We ran PBEsol on RuCoPtIr in P4mm and found that its formation enthalpy is 0.03 eV atom⁻¹.
When Sc$_3$InN$_4$ in C2/m (C2/m configuration, 46% heteroatomic pairs) is calculated with PBEsol, the formation enthalpy is -1.49 eV atom⁻¹.
When In$_4$TeSe$_2$S in Cm is calculated with PET-OMat-S (machine-learned potential), the formation enthalpy is -0.41 eV atom⁻¹.
When CoPtMnNi in P4mm is calculated with PBE, the formation enthalpy is -0.02 eV atom⁻¹.